DFT results

clean (001)-oriented monoclinic ZrO2 surface, surface Zr atom (bonded to 5 O, and to O of the adsorbate; 1.2 Å below the adsorbate-free surface's top heavy atom; one of 2 alike) beside reacted MoO2Cl2 (split into ClMoO2 (on O and Zr) and Cl (on Zr)), at a coverage of 0.93/nm² by PBEsol ΔSCF on r2SCAN+rVV10 geometries (remark: its lab check passed, but had no case like this; the surface is metastable, as it has a lower form; other products may be lower; less sure for a transition metal in a compound) → Zr 3d5/2 relative binding energy (substrate line set to zero) 0.03 eV